Relaxed structures from a DFT study of P substituting for Ni at the coincidence interface of Pnma NiSi(010) with Ta-terminated WC-type TaN(0001)

They can include metastable forms and reference structures, such as a clean host or a free molecule. Learned potentials proposed many of the starting structures, and made any amorphous part.

A periodic cell (N57Ni71PSi72Ta76), relaxed in r2SCAN with the first 58 atoms held:
277
Lattice="5.1101 5.5699 0 -15.3303 11.1397 0 -0.7997 1.3897 23.2833" pbc="T T T"
Ni -5.706 10.782 0.133
Si 3.203 4.311 0.188
Ni 1.537 6.147 0.25
Si -11.714 9.911 0.244
Ni -13.407 11.469 0.21
Si -9.02 13.521 0.212
Ni -1.057 0.913 0.331
Si 0.641 2.353 0.281
Si -1.726 4.547 0.31
Si -9.802 7.371 0.289
Si -7.123 8.72 0.261
Ni -8.191 11.133 0.304
Ni -10.764 12.067 0.304
Ni -5.947 6.6 0.428
Ni -0.877 6.773 0.406
Si -4.217 8.342 0.368
Si -1.801 9.191 0.352
Ni -3.2 11.145 0.428
Ni -3.438 6.082 0.469
Si 0.846 8.458 0.471
N -1.903 2.437 19.924
N 2.139 5.364 19.903
N 0.242 7.666 19.917
N -12.416 11.509 19.925
N -9.488 11.824 19.906
N -6.497 12.125 19.926
N -14.309 13.854 19.919
N -11.359 14.149 19.904
N -8.415 14.457 19.9
N -10.294 16.795 19.917
N -3.801 4.75 19.964
N -0.84 5.051 19.951
N -5.695 7.109 19.98
N -2.747 7.384 19.996
N -10.554 9.184 19.959
N -7.588 9.476 19.951
N -4.634 9.766 19.971
N -1.7 10.045 20.001
N -3.565 12.411 19.983
Ta 1.862 7.042 21.324
Ta -7.904 11.197 21.326
Ta -9.766 13.466 21.331
Ta -0.34 1.745 21.382
Ta 0.819 4.392 21.363
Ta -4.139 6.348 21.449
Ta -1.116 6.737 21.421
Ta -5.986 8.781 21.414
Ta -0.087 9.301 21.376
Ta -4.951 11.445 21.409
Ta -12.706 13.131 21.354
Ta -6.839 13.784 21.362
Ta -11.604 15.769 21.408
Ta -8.736 16.132 21.385
Ta -2.147 4.115 21.474
Ta -7.13 6.185 21.466
Ta -8.928 8.512 21.467
Ta -3.072 9.076 21.471
Ta -10.824 10.837 21.452
Ni -10.798 14.22 1.746
Si -7.129 12.452 1.817
Si -12.502 12.709 1.829
Si -9.953 16.371 1.751
Ni -0.775 3.145 1.947
Ni 1.781 3.713 1.896
Si 0.145 5.34 1.931
Si -9.84 10.749 1.919
Ni -8.215 14.821 1.863
Si 2.621 7.214 1.952
Ni -10.764 8.617 1.972
Ni -3.249 3.898 2.142
Si -4.978 5.384 2.104
Si -7.449 6.953 2.131
Ni -5.746 8.6 2.126
Si -2.355 7.153 2.16
Ni -0.654 8.699 2.224
Ni -8.217 9.2 2.201
Si -4.842 10.787 2.188
Ni -3.186 9.301 2.258
Ni -0.755 0.936 3.454
Si 0.933 2.436 3.548
Si 3.489 4.311 3.452
Ni -13.488 11.395 3.508
Ni -10.898 12.092 3.493
Si -9.21 13.592 3.5
Ni 1.8 5.866 3.619
Si -11.782 9.896 3.573
Ni -8.339 11.403 3.637
Si -1.592 4.409 3.701
Si -9.284 7.979 3.733
Ni -3.311 5.883 3.812
Ni -0.73 6.568 3.752
Si 0.96 8.081 3.778
Si -6.679 9.842 3.811
Ni -5.839 12.054 3.776
Ni -5.861 6.534 3.888
Si -4.205 8.061 3.868
Si -1.594 9.927 3.873
Ni -3.302 11.383 3.871
Ni -10.856 14.198 5.147
Si -9.997 16.382 5.134
Ni -0.606 3.077 5.244
Ni 1.938 3.724 5.216
Si 2.831 7.137 5.233
Si -10.009 10.821 5.23
Si -12.527 12.677 5.16
Ni -8.309 14.87 5.218
Si 0.276 5.261 5.333
Ni -10.894 8.629 5.331
Si -7.477 12.692 5.312
Ni -3.158 3.766 5.417
Ni -8.343 9.284 5.379
Si -4.875 5.248 5.504
Si -7.459 7.114 5.518
Si -2.314 7.141 5.458
Ni -0.616 8.64 5.483
Ni -3.207 9.294 5.548
Si -4.922 10.785 5.491
Ni -5.775 8.617 5.572
Ni -0.686 0.958 6.814
Ni -13.497 11.422 6.832
Si 0.958 2.498 6.926
Ni 1.929 5.851 6.917
Ni -10.978 12.098 6.887
Si -9.316 13.638 6.88
Si -11.782 15.418 6.875
Si -1.476 4.368 6.986
Ni -0.619 6.547 7.037
Si -9.378 8.012 7.041
Si -11.816 9.89 6.976
Ni -8.478 11.413 6.955
Ni -3.228 5.829 7.111
Si 1.074 8.041 7.098
Ni -3.28 11.361 7.145
Ni -5.954 12.102 7.07
Ni -5.846 6.493 7.203
Si -4.177 8.022 7.24
Si -1.567 9.85 7.217
Si -6.834 9.869 7.176
Si -10.019 16.436 8.442
Ni -8.337 14.924 8.535
Ni 2.001 3.702 8.56
Si 3.007 7.055 8.594
Si -10.053 10.907 8.618
Si -4.936 10.873 8.649
Si -12.547 12.641 8.551
Si -7.668 12.719 8.646
Ni -10.839 14.199 8.596
Ni -0.49 3.236 8.655
Ni -3.007 3.729 8.691
Si 0.506 5.39 8.722
Si -2.165 7.007 8.725
Ni -8.47 9.199 8.694
Si -4.793 5.214 8.816
Si -7.532 7.107 8.83
Ni -11.033 8.615 8.803
Ni -0.476 8.576 8.799
Ni -3.201 9.243 8.889
Ni -5.853 8.717 8.972
Ni -13.668 11.484 10.163
Ni -3.148 5.622 10.407
Ni 2.288 5.599 10.41
Ni -5.91 6.559 10.42
Ni -11.133 12.159 10.371
Si 0.845 2.593 10.475
Si -1.069 4.675 10.534
Si -9.649 7.681 10.487
Si -4.162 7.815 10.506
Si -12.104 9.935 10.523
Ni -3.272 11.312 10.45
Ni -6.383 11.905 10.475
Si -12.08 14.556 10.499
Si -9.489 14.713 10.488
Ni -1.76 2.455 10.64
Si 4.498 6.004 10.594
Ni 0.125 6.667 10.582
Si -1.379 9.991 10.613
Si -8.825 12.145 10.646
Si 1.149 8.771 10.668
Si -7.517 9.623 10.683
Ni -9.819 9.938 10.691
Ni -1.989 7.86 10.771
P -5.024 10.054 10.825
Ta -12.74 13.175 12.636
Ta 0.721 4.399 12.653
Ta 1.793 6.989 12.7
Ta -5.968 8.761 12.724
Ta -3.062 9.15 12.735
Ta -13.809 10.525 12.691
Ta -9.755 13.475 12.721
Ta -6.706 13.808 12.658
Ta -11.655 15.831 12.734
Ta -0.36 1.763 12.791
Ta -2.316 4.088 12.76
Ta -7.071 6.123 12.77
Ta -4.108 6.427 12.768
Ta -1.19 6.628 12.779
Ta -8.85 8.54 12.813
Ta -0.128 9.328 12.788
Ta -10.821 10.914 12.775
Ta -7.825 11.182 12.799
Ta -4.897 11.515 12.795
N -1.953 2.412 14.192
N 1.016 2.728 14.175
N -3.861 4.765 14.231
N -0.884 5.032 14.204
N 2.086 5.356 14.163
N -5.699 7.111 14.216
N -2.77 7.416 14.21
N 0.185 7.665 14.197
N -10.519 9.195 14.192
N -7.537 9.484 14.245
N -4.638 9.775 14.224
N -1.701 10.056 14.231
N -12.432 11.512 14.165
N -9.435 11.821 14.208
N -6.481 12.136 14.226
N -11.368 14.151 14.156
N -8.358 14.46 14.156
N -10.278 16.792 14.188
N -8.636 6.843 14.253
Ta -0.333 1.74 15.62
Ta -2.227 4.076 15.635
Ta 0.74 4.374 15.594
Ta -1.153 6.714 15.64
Ta 1.811 7.011 15.608
Ta -5.971 8.786 15.65
Ta -0.076 9.353 15.65
Ta -10.813 10.843 15.623
Ta -7.844 11.144 15.645
Ta -12.704 13.177 15.587
Ta -9.736 13.481 15.603
Ta -6.772 13.784 15.609
Ta -11.631 15.81 15.603
Ta -8.666 16.114 15.599
Ta -7.053 6.144 15.663
Ta -4.105 6.429 15.653
Ta -8.923 8.501 15.658
Ta -3.03 9.07 15.652
Ta -4.891 11.431 15.659
N 2.092 5.352 17.042
N -12.428 11.519 17.047
N -14.309 13.863 17.044
N -11.355 14.155 17.037
N -8.389 14.458 17.043
N -10.276 16.789 17.048
N -1.941 2.426 17.061
N -3.829 4.765 17.091
N -0.868 5.056 17.072
N -5.705 7.116 17.103
N -2.756 7.406 17.099
N 0.204 7.696 17.074
N -10.543 9.184 17.071
N -7.577 9.471 17.089
N -4.625 9.759 17.097
N -1.678 10.046 17.104
N -9.467 11.818 17.059
N -6.501 12.121 17.075
N -3.546 12.405 17.104
Ta -0.328 1.745 18.496
Ta -2.208 4.084 18.532
Ta 0.752 4.379 18.496
Ta -1.138 6.716 18.529
Ta 1.829 7.016 18.489
Ta -8.934 8.498 18.544
Ta -5.977 8.779 18.541
Ta -0.062 9.354 18.531
Ta -10.822 10.836 18.517
Ta -7.859 11.134 18.505
Ta -4.9 11.426 18.537
Ta -12.704 13.178 18.483
Ta -9.748 13.478 18.479
Ta -6.784 13.778 18.506
Ta -11.626 15.816 18.491
Ta -8.668 16.112 18.494
Ta -7.054 6.139 18.56
Ta -4.096 6.424 18.552
Ta -3.02 9.065 18.559

A slab (N57Ni71PSi72Ta76), relaxed in r2SCAN with the first 58 atoms held:
277
Lattice="5.1101 5.5699 0 -15.3303 11.1397 0 0 0 34.4" pbc="T T F"
N -0.074 0.085 13.691
N -1.903 2.437 13.698
N 1.021 2.714 13.693
N -3.801 4.75 13.738
N -0.84 5.051 13.725
N 2.139 5.364 13.677
N 0.242 7.666 13.691
N -10.554 9.184 13.733
N -7.588 9.476 13.725
N -4.634 9.766 13.745
N -12.416 11.509 13.699
N -9.488 11.824 13.68
N -6.497 12.125 13.7
N -11.359 14.149 13.678
N -8.415 14.457 13.674
N -8.675 6.841 13.757
N -5.695 7.109 13.754
N -2.747 7.384 13.77
N -1.7 10.045 13.775
Ta 0.819 4.392 15.137
Ta 1.862 7.042 15.098
Ta -7.904 11.197 15.1
Ta -12.706 13.131 15.128
Ta -9.766 13.466 15.105
Ta -6.839 13.784 15.136
Ta -0.34 1.745 15.156
Ta -2.147 4.115 15.248
Ta 3.726 4.629 15.182
Ta -7.13 6.185 15.24
Ta -4.139 6.348 15.224
Ta -1.116 6.737 15.195
Ta -8.928 8.512 15.241
Ta -5.986 8.781 15.188
Ta -3.072 9.076 15.245
Ta -0.087 9.301 15.15
Ta -13.846 10.562 15.159
Ta -10.824 10.837 15.226
Ta -4.951 11.445 15.183
Si 2.403 5.701 17.246
Ni -6.505 12.171 17.19
Ni 1.123 1.718 17.268
Si -0.159 3.743 17.339
Ni 0.737 7.537 17.307
Si -10.601 8.76 17.346
Si -7.922 10.109 17.319
Si -12.514 11.301 17.301
Si -9.82 14.911 17.269
Ni -1.857 2.303 17.388
Si -2.525 5.937 17.367
Si -5.017 9.732 17.426
Si -2.6 10.581 17.409
Ni -8.991 12.522 17.361
Ni -11.563 13.456 17.361
Si -5.064 4.278 17.529
Ni -9.11 6.964 17.486
Ni -4.237 7.472 17.526
Ni -6.747 7.99 17.485
Ni -1.676 8.162 17.463
Ta -0.317 1.745 6.504
Ta -5.16 3.798 6.535
Ta -2.203 4.093 6.522
Ta 0.757 4.385 6.508
Ta 3.719 4.674 6.5
Ta -7.037 6.136 6.544
Ta -4.083 6.434 6.542
Ta -1.127 6.73 6.529
Ta 1.832 7.024 6.513
Ta -8.914 8.476 6.529
Ta -5.958 8.771 6.54
Ta -3.005 9.069 6.544
Ta -13.758 10.533 6.501
Ta -10.797 10.822 6.509
Ta -7.837 11.114 6.519
Ta -4.88 11.408 6.534
Ta -12.685 13.173 6.5
Ta -9.722 13.462 6.502
Ta -6.761 13.753 6.514
N -0.049 0.083 7.968
N -1.935 2.432 7.981
N 1.026 2.723 7.971
N -3.819 4.775 8.005
N -0.861 5.07 7.99
N 2.1 5.362 7.974
N -8.652 6.82 8.007
N -5.698 7.115 8.014
N -2.743 7.412 8.011
N 0.214 7.707 7.996
N -10.533 9.165 7.986
N -7.576 9.456 7.998
N -4.62 9.752 8.011
N -1.666 10.049 8.014
N -12.418 11.513 7.97
N -9.458 11.803 7.977
N -6.498 12.096 7.99
N -11.344 14.153 7.967
N -8.382 14.444 7.972
Ta -0.33 1.746 9.38
Ta -5.173 3.797 9.415
Ta -2.214 4.092 9.402
Ta 0.745 4.385 9.384
Ta 3.705 4.677 9.376
Ta -7.054 6.139 9.427
Ta -4.097 6.434 9.424
Ta -1.14 6.729 9.409
Ta 1.821 7.024 9.388
Ta -8.934 8.484 9.41
Ta -5.977 8.777 9.42
Ta -3.021 9.071 9.427
Ta -13.776 10.539 9.378
Ta -10.817 10.83 9.387
Ta -7.858 11.123 9.395
Ta -4.9 11.416 9.414
Ta -12.701 13.177 9.376
Ta -9.742 13.469 9.376
Ta -6.782 13.762 9.39
N -0.055 0.083 10.824
N -1.933 2.433 10.835
N 1.021 2.723 10.825
N 2.099 5.359 10.825
N -10.544 9.173 10.845
N -12.426 11.514 10.828
N -9.472 11.806 10.831
N -6.507 12.104 10.843
N -11.352 14.155 10.82
N -8.393 14.45 10.824
N -3.821 4.771 10.866
N -0.864 5.067 10.85
N -8.66 6.827 10.871
N -5.706 7.114 10.878
N -2.748 7.409 10.876
N 0.211 7.704 10.85
N -7.587 9.46 10.856
N -4.627 9.754 10.872
N -1.673 10.048 10.881
Ta -0.326 1.747 12.269
Ta -5.168 3.788 12.303
Ta -2.205 4.087 12.304
Ta 0.754 4.381 12.273
Ta 3.706 4.676 12.266
Ta -7.055 6.138 12.331
Ta -4.094 6.426 12.326
Ta -1.135 6.72 12.303
Ta 1.833 7.02 12.264
Ta -8.935 8.492 12.311
Ta -5.978 8.777 12.313
Ta -3.019 9.065 12.332
Ta -13.778 10.54 12.269
Ta -10.822 10.831 12.289
Ta -7.862 11.127 12.272
Ta -4.901 11.421 12.305
Ta -12.703 13.177 12.261
Ta -9.748 13.473 12.253
Ta -6.785 13.772 12.279
Si -0.546 1.054 18.809
Ni 3.728 4.474 18.804
Si 2.022 2.97 18.879
Ni -14.127 10.655 18.911
Si -7.924 13.859 18.86
Si -3.296 3.024 19.013
Ni -1.585 4.529 19.008
Ni 0.969 5.105 18.957
Si -0.665 6.726 18.988
Ni -11.553 10.015 19.031
Si -10.637 12.149 18.976
Ni -4.055 5.276 19.216
Si -5.766 6.774 19.163
Si -8.233 8.351 19.188
Si -3.165 8.529 19.222
Ni -6.536 10.003 19.185
Si -5.621 12.188 19.24
Ni -1.456 10.079 19.285
Ni -9.001 10.611 19.261
Ni -3.977 10.688 19.322
Ni -1.577 2.322 20.53
Si 2.68 5.696 20.514
Ni -11.699 13.507 20.538
Ni 1.034 1.655 20.55
Si 0.106 3.825 20.605
Si -12.577 11.315 20.612
Si -10.005 15.003 20.552
Ni 0.983 7.24 20.677
Ni -9.127 12.822 20.678
Si -4.961 3.875 20.842
Si -2.405 5.773 20.779
Ni -1.543 7.936 20.811
Si -10.063 9.379 20.777
Si -7.456 11.272 20.848
Ni -6.626 13.47 20.818
Si -7.492 5.745 20.933
Ni -9.193 7.217 20.927
Ni -4.108 7.26 20.903
Ni -6.65 7.917 20.95
Si -4.989 9.438 20.921
Si -0.586 1.064 22.196
Si 2 2.922 22.208
Ni 3.67 4.452 22.2
Si -3.12 2.912 22.333
Ni -1.438 4.438 22.339
Ni 1.107 5.108 22.263
Ni -14.212 10.727 22.257
Si -10.795 12.262 22.281
Si -8.256 14.132 22.346
Si -0.56 6.641 22.413
Ni -11.672 10.059 22.36
Ni -9.125 10.722 22.388
Ni -3.985 5.117 22.494
Si -3.106 8.518 22.535
Si -5.699 12.206 22.532
Si -5.678 6.623 22.58
Si -8.244 8.531 22.561
Ni -6.553 10.026 22.599
Ni -1.425 10.013 22.555
Ni -3.999 10.691 22.595
Ni 1.031 1.675 23.901
Ni -1.497 2.307 23.895
Si 0.188 3.828 23.947
Si 2.699 5.636 23.927
Ni -11.781 13.527 23.929
Si -10.101 15.066 23.94
Ni 1.065 7.191 24.027
Si -12.585 11.342 23.995
Ni -9.231 12.885 23.987
Si -2.347 5.717 24.083
Si -10.134 9.473 24.064
Si -7.588 11.357 24.143
Ni -6.691 13.542 24.105
Si -4.9 3.828 24.187
Ni -9.216 7.235 24.183
Ni -4.035 7.22 24.177
Ni -1.471 7.901 24.156
Si -7.506 5.682 24.274
Ni -6.637 7.875 24.257
Si -4.959 9.406 24.261
Si -0.64 0.988 25.49
Si -2.922 2.837 25.621
Ni -1.322 4.45 25.604
Ni 3.605 4.394 25.608
Ni 1.141 5.025 25.626
Ni -14.191 10.762 25.552
Ni -9.196 10.743 25.672
Si -10.724 12.453 25.663
Si -8.306 14.203 25.686
Si 1.915 2.766 25.77
Si -5.609 6.524 25.849
Si -0.439 6.611 25.812
Si -3.057 8.529 25.837
Si -8.354 8.629 25.779
Ni -6.638 10.065 25.763
Ni -11.703 10.18 25.79
Si -5.765 12.247 25.78
Ni -3.882 5.016 25.86
Ni -1.342 9.976 25.939
Ni -4.027 10.713 25.903
Ni -6.722 7.922 27.155
Ni 0.704 1.369 27.296
Ni 1.357 7.106 27.269
Ni -4.048 7.205 27.273
Ni -9.28 7.337 27.322
Si -12.574 11.641 27.34
Ni -6.853 13.512 27.319
Ni -11.615 13.774 27.338
Si 0.064 3.635 27.399
Si -2.264 5.791 27.417
Ni -1.448 7.851 27.371
Si -4.978 9.248 27.409
Si -7.536 5.868 27.507
Si -10.167 9.396 27.466
Si -10.34 15.847 27.506
Si -4.65 3.686 27.621
Si 2.309 4.829 27.626
Si -8.001 11.449 27.569
Ni -2.339 3.596 27.714
Si -1.528 1.464 27.819
Ni -5.841 11.217 27.822
Ni -10.304 11.621 27.752
Si -9.247 13.663 27.866
P -1.453 9.709 28.612

A slab (N57Ni71PSi72Ta76), relaxed in r2SCAN with the first 58 atoms held:
277
Lattice="5.1101 5.5699 0 -15.3303 11.1397 0 0 0 34.4" pbc="T T F"
N -0.074 0.085 13.691
N -1.903 2.437 13.698
N 1.021 2.714 13.693
N -3.801 4.75 13.738
N -0.84 5.051 13.725
N 2.139 5.364 13.677
N 0.242 7.666 13.691
N -10.554 9.184 13.733
N -7.588 9.476 13.725
N -4.634 9.766 13.745
N -12.416 11.509 13.699
N -9.488 11.824 13.68
N -6.497 12.125 13.7
N -11.359 14.149 13.678
N -8.415 14.457 13.674
N -8.675 6.841 13.757
N -5.695 7.109 13.754
N -2.747 7.384 13.77
N -1.7 10.045 13.775
Ta 0.819 4.392 15.137
Ta 1.862 7.042 15.098
Ta -7.904 11.197 15.1
Ta -12.706 13.131 15.128
Ta -9.766 13.466 15.105
Ta -6.839 13.784 15.136
Ta -0.34 1.745 15.156
Ta -2.147 4.115 15.248
Ta 3.726 4.629 15.182
Ta -7.13 6.185 15.24
Ta -4.139 6.348 15.224
Ta -1.116 6.737 15.195
Ta -8.928 8.512 15.241
Ta -5.986 8.781 15.188
Ta -3.072 9.076 15.245
Ta -0.087 9.301 15.15
Ta -13.846 10.562 15.159
Ta -10.824 10.837 15.226
Ta -4.951 11.445 15.183
Si 2.403 5.701 17.246
Ni -6.505 12.171 17.19
Ni 1.123 1.718 17.268
Si -0.159 3.743 17.339
Ni 0.737 7.537 17.307
Si -10.601 8.76 17.346
Si -7.922 10.109 17.319
Si -12.514 11.301 17.301
Si -9.82 14.911 17.269
Ni -1.857 2.303 17.388
Si -2.525 5.937 17.367
Si -5.017 9.732 17.426
Si -2.6 10.581 17.409
Ni -8.991 12.522 17.361
Ni -11.563 13.456 17.361
Si -5.064 4.278 17.529
Ni -9.11 6.964 17.486
Ni -4.237 7.472 17.526
Ni -6.747 7.99 17.485
Ni -1.676 8.162 17.463
Ta -0.317 1.745 6.504
Ta -5.16 3.797 6.535
Ta -2.203 4.093 6.522
Ta 0.757 4.385 6.508
Ta 3.72 4.674 6.5
Ta -7.036 6.136 6.544
Ta -4.082 6.434 6.542
Ta -1.127 6.73 6.529
Ta 1.832 7.024 6.513
Ta -8.913 8.476 6.529
Ta -5.958 8.771 6.54
Ta -3.004 9.069 6.544
Ta -13.758 10.533 6.501
Ta -10.796 10.822 6.509
Ta -7.837 11.113 6.519
Ta -4.88 11.408 6.534
Ta -12.685 13.173 6.5
Ta -9.722 13.462 6.502
Ta -6.761 13.753 6.514
N -0.048 0.083 7.969
N -1.935 2.432 7.981
N 1.026 2.723 7.971
N -3.819 4.775 8.005
N -0.861 5.069 7.99
N 2.1 5.362 7.974
N -8.652 6.82 8.007
N -5.698 7.114 8.014
N -2.743 7.412 8.011
N 0.214 7.707 7.996
N -10.532 9.165 7.986
N -7.575 9.456 7.999
N -4.619 9.752 8.011
N -1.666 10.049 8.014
N -12.418 11.513 7.971
N -9.458 11.803 7.977
N -6.498 12.096 7.99
N -11.344 14.153 7.967
N -8.382 14.444 7.972
Ta -0.329 1.746 9.38
Ta -5.173 3.797 9.415
Ta -2.214 4.091 9.402
Ta 0.746 4.385 9.385
Ta 3.705 4.677 9.376
Ta -7.054 6.139 9.427
Ta -4.097 6.434 9.424
Ta -1.139 6.729 9.409
Ta 1.821 7.023 9.388
Ta -8.934 8.484 9.41
Ta -5.976 8.777 9.42
Ta -3.021 9.071 9.427
Ta -13.776 10.539 9.378
Ta -10.817 10.83 9.387
Ta -7.858 11.123 9.395
Ta -4.899 11.416 9.414
Ta -12.701 13.177 9.376
Ta -9.742 13.469 9.376
Ta -6.782 13.762 9.39
N -0.055 0.083 10.825
N -1.933 2.433 10.835
N 1.022 2.723 10.825
N 2.1 5.359 10.825
N -10.544 9.173 10.845
N -12.426 11.514 10.828
N -9.472 11.806 10.831
N -6.507 12.104 10.843
N -11.352 14.155 10.82
N -8.392 14.45 10.824
N -3.821 4.771 10.867
N -0.863 5.066 10.851
N -8.66 6.827 10.871
N -5.705 7.114 10.878
N -2.748 7.409 10.877
N 0.211 7.704 10.851
N -7.586 9.46 10.856
N -4.627 9.754 10.873
N -1.673 10.048 10.881
Ta -0.326 1.746 12.269
Ta -5.168 3.787 12.303
Ta -2.205 4.087 12.304
Ta 0.755 4.381 12.273
Ta 3.706 4.676 12.267
Ta -7.055 6.138 12.331
Ta -4.093 6.426 12.326
Ta -1.135 6.72 12.303
Ta 1.833 7.02 12.264
Ta -8.935 8.492 12.311
Ta -5.978 8.777 12.313
Ta -3.019 9.066 12.332
Ta -13.778 10.54 12.27
Ta -10.822 10.831 12.289
Ta -7.861 11.127 12.272
Ta -4.901 11.421 12.305
Ta -12.703 13.176 12.261
Ta -9.748 13.473 12.253
Ta -6.784 13.772 12.279
Si -0.547 1.057 18.808
Ni 3.728 4.476 18.804
Si 2.02 2.975 18.877
Ni -14.13 10.66 18.909
Si -7.925 13.86 18.859
Si -3.296 3.023 19.014
Ni -1.586 4.53 19.005
Ni 0.968 5.109 18.954
Si -0.667 6.73 18.992
Ni -11.555 10.016 19.03
Si -10.637 12.149 18.977
Ni -4.054 5.272 19.22
Si -5.767 6.766 19.159
Si -8.237 8.355 19.184
Si -3.159 8.527 19.221
Ni -6.534 10.003 19.185
Si -5.619 12.186 19.239
Ni -1.454 10.076 19.283
Ni -9 10.614 19.263
Ni -3.974 10.685 19.328
Ni 1.032 1.661 20.549
Ni -1.575 2.326 20.529
Si 2.678 5.699 20.514
Ni -11.701 13.511 20.535
Si -10.006 15.006 20.549
Si 0.106 3.833 20.606
Si -12.579 11.319 20.609
Ni 0.984 7.242 20.682
Ni -9.127 12.826 20.676
Si -4.968 3.877 20.85
Si -2.4 5.772 20.779
Ni -1.545 7.937 20.821
Si -10.063 9.376 20.773
Si -7.455 11.276 20.847
Ni -6.625 13.472 20.815
Si -7.484 5.739 20.938
Ni -9.189 7.215 20.923
Ni -4.106 7.258 20.897
Ni -6.652 7.913 20.938
Si -4.992 9.431 20.918
Si -0.585 1.071 22.199
Si 1.998 2.927 22.209
Ni 3.67 4.456 22.197
Si -3.111 2.916 22.331
Ni -1.431 4.441 22.342
Ni 1.109 5.113 22.269
Ni -14.213 10.733 22.252
Si -10.801 12.264 22.276
Si -8.255 14.138 22.34
Si -0.562 6.641 22.419
Ni -11.671 10.063 22.356
Ni -9.13 10.725 22.374
Ni -3.98 5.123 22.486
Si -3.111 8.508 22.546
Si -5.692 12.211 22.531
Si -5.674 6.632 22.58
Si -8.241 8.528 22.559
Ni -6.555 10.026 22.595
Ni -1.43 10.014 22.583
Ni -4 10.689 22.579
Ni 1.029 1.68 23.904
Ni -1.489 2.314 23.906
Si 2.705 5.634 23.929
Ni -11.782 13.531 23.929
Si -10.101 15.069 23.932
Si 0.192 3.843 23.962
Ni 1.071 7.192 24.019
Si -12.591 11.345 23.988
Ni -9.239 12.89 23.974
Si -2.343 5.715 24.092
Si -10.12 9.468 24.061
Si -7.609 11.367 24.117
Ni -6.692 13.549 24.095
Si -4.875 3.827 24.168
Ni -4.038 7.207 24.193
Ni -9.215 7.251 24.192
Ni -1.463 7.9 24.175
Si -4.959 9.407 24.247
Si -7.52 5.708 24.269
Ni -6.634 7.876 24.264
Si -0.636 0.996 25.507
Si -2.9 2.853 25.609
Ni 3.624 4.402 25.609
Ni -1.313 4.481 25.642
Ni 1.151 5.032 25.64
Ni -14.193 10.753 25.552
Ni -6.645 10.09 25.671
Ni -9.2 10.731 25.67
Si -10.724 12.444 25.658
Si -8.307 14.192 25.681
Si 1.927 2.779 25.759
Si -8.285 8.607 25.834
Si -3.09 8.565 25.797
Ni -11.706 10.166 25.764
Si -5.768 12.236 25.76
Ni -3.898 5.007 25.873
Si -5.641 6.541 25.895
Si -0.419 6.657 25.872
Ni -1.341 9.988 25.881
Ni -4.037 10.717 25.886
Ni 1.514 7.015 27.231
Ni -4.025 7.19 27.245
Ni 0.738 1.372 27.284
Ni -9.313 7.335 27.309
Ni -6.561 8.016 27.269
Si -12.563 11.604 27.337
Ni -6.854 13.471 27.311
Ni -11.635 13.76 27.334
Si -4.671 3.462 27.404
Si 0.074 3.63 27.415
Si -2.253 5.813 27.414
Si -10.183 9.391 27.443
Si -7.56 5.906 27.515
Ni -1.532 7.981 27.457
Si -10.316 15.83 27.518
Si 2.338 4.78 27.64
Si -8.006 11.388 27.577
Ni -2.367 3.6 27.725
Ni -10.308 11.612 27.748
Si -4.584 9.306 27.778
Ni -5.85 11.127 27.758
Si -1.442 1.484 27.89
Si -9.246 13.643 27.853
P -2.461 9.576 28.77
